## Bi6BrNi in Cm
r2SCAN+rVV10 results
RMS Fermi velocity v_F,rms: 4.53 10⁵ m/s
smallest unscreened plasma frequency for any polarisation direction: 0.89 eV
product of bulk resistivity and electron mean free path: 47.6 10⁻¹⁶ Ω m²
resistivity times electron mean free path along the axis where the product is smallest: 18.7 10⁻¹⁶ Ω m²
(ρλ)_max (worst axis): 244.3 10⁻¹⁶ Ω m²
largest intraband plasma frequency: 3.56 eV

## Al3Pd2Y in P6/mmm
r2SCAN results
volume per atom: 17.5 A^3/atom